Calculated properties

formula & system & method & remark & result \\
\hline
an adlayer of atomic I on Si-terminated C49-TiSi2(021) (axes a < c < b) & 1.36 nm² cell & rev-vdW-DF2 & not checked against measurements; the surface itself rearranges & adsorbate formation energy averaged over the layer, 8.8 nm⁻², with the chemical potential set by I2(g) -1.07 eV \\
overlayer of SiCl on Si-terminated Mo$_3$Si(110) & surface cell area 1.35 nm² & rev-vdW-DF2 & not checked against measurements; at best metastable in rev-vdW-DF2; lies above a mixture of thinner and denser layers in rev-vdW-DF2 & coverage-dependent average formation energy per adsorbate, θ = 10.3 nm⁻², relative to SiH$_4$, HCl and H$_2$ in the gas phase -1.10 eV; coverage-dependent average formation energy per adsorbate, θ = 11.1 nm⁻², relative to SiH$_4$, HCl and H$_2$ in the gas phase -0.96 eV \\
an adlayer of CH3O on Mo(110) & 1.12 nm² cell & r2SCAN+rVV10//rev-vdW-DF2 & - & coverage-dependent average formation energy per adsorbate, θ = 0.9 nm⁻², relative to CH$_4$, H$_2$O and H$_2$ in the gas phase -0.57 eV; coverage-dependent average formation energy per adsorbate, θ = 3.6 nm⁻², relative to CH$_4$, H$_2$O and H$_2$ in the gas phase -0.57 eV; coverage-dependent average formation energy per adsorbate, θ = 5.3 nm⁻², relative to CH$_4$, H$_2$O and H$_2$ in the gas phase -0.48 eV; coverage-dependent average formation energy per adsorbate, θ = 7.1 nm⁻², relative to CH$_4$, H$_2$O and H$_2$ in the gas phase -0.33 eV; coverage-dependent average formation energy per adsorbate, θ = 8.9 nm⁻², relative to CH$_4$, H$_2$O and H$_2$ in the gas phase -0.19 eV; coverage-dependent average formation energy per adsorbate, θ = 10.7 nm⁻², relative to CH$_4$, H$_2$O and H$_2$ in the gas phase 0.04 eV \\
Si/Ru(10$\bar{1}$5) adlayer system with atomic Si & surface cell area 1.35 nm² & optB88-vdW//rev-vdW-DF2 & - & average formation energy per adsorbate at a coverage of 14.8 nm⁻², relative to gas-phase SiH$_4$ and H$_2$ -1.07 eV \\